Q: What does PBE+D3(BJ) give for S₅Se₃Sn₄ (space group Cm, #8) (+2.25% biaxial strain in the (001) plane)?
A: The hole mass (harmonic mean over directions) is 0.533 m_e, the energy relative to the unstrained cell is 9.104 meV/atom and the mean in-plane stress, positive in tension is 2.665 GPa.